Formula, Theory, Remark, Result
the reaction CH3NC(CH2)NCH* → CH3NCCH2* + HCN* on Ru(10-11), harmonic transition-state theory on RPBE//rev-vdW-DF2, -, "log10 of the forward rate constant in s⁻¹ (200 °C) 8.6; log10 of the forward rate constant in s⁻¹ (300 °C) 9.5; log10 of the forward rate constant in s⁻¹ (400 °C) 10.1; log10 of the backward rate constant in s⁻¹ (300 °C, per site at unit coverages) 0.0"
the reaction Al(CH3)3Cl* + MoCl4* → Al(CH3)2Cl* + Mo(CH3)Cl4* on Mo(110), harmonic transition-state theory on rev-vdW-DF2, "this method missed its lab check on barriers; a pose with a barely broken bond is lower; only an estimate, as no saddle converged; a reactant or product has no intact minimum", "log10 of the forward rate constant in s⁻¹ (200 °C, per site at unit coverages) 13.0; log10 of the forward rate constant in s⁻¹ (300 °C, per site at unit coverages) 13.1; log10 of the forward rate constant in s⁻¹ (400 °C, per site at unit coverages) 13.1"